NiPtO2 (R-3m) | r²SCAN | shear modulus 84 GPa | Young's modulus 223 GPa
HfRhSi (Pnma), dilute Yb solute | r²SCAN | heat of solution of Yb on Hf's site -0.86 eV | heat of solution of Yb on Hf's site at saturation 0.48 eV | change of volume by one atom of Yb on Hf's site 4.6 Å³
ZrNbSb (I4/mmm) | GGA-PBEsol | density 8.23 g/cm³ | energy above competing phases 18 meV/atom | states at Fermi level 0.59 per eV per atom
Y2CS (P63/mmc) | r²SCAN | volume 19 Å³/atom